First-principles data

[r2SCAN ΔSCF on r2SCAN+rVV10 geometries] clean m-HfO2(-111), surface Hf atom (bonded to 6 O, and to O of the adsorbate; 1.1 Å below the adsorbate-free surface's top heavy atom) beside the adsorbed product of the step MoO2Cl2 → MoO2Cl* + Cl*, at a coverage of 0.76/nm² (remark: its lab check passed, but had no case like this; its calibration, in a metal, may not carry over; the product may have lower forms; less sure for a transition metal in a compound): core-level Hf 4f7/2 binding energy (from the vacuum level of the adsorbate-free surface, calibrated to one measured line) = 21.46 eV